* B1 MgO, titanium replacing magnesium, charge 0, spin 1, about C2h symmetry, nucleus: O with 5 Mg at 2.03 to 2.10 Å and 1 Ti at 2.19 Å, 2.19 Å from the atom with the most spin, mean of 2 alike: r²SCAN on HSE06 geometries (remark: in a test radical the isotropic part was over 25% off the all-electron value) isotropic ¹⁷O hyperfine constant A_iso -2.31 MHz, axial component of the ¹⁷O hyperfine tensor, (A∥ − A_iso)/2 1.54 MHz